Calculated properties

1. Cd2KCsCl4Br2 [I4/mmm]: PBEsol (remark: doubtful: the cell and its end members may not have kept one structure) energy of mixing from CsCdCl2Br and KCdCl2Br in the P4/mmm structure 0.745 meV/atom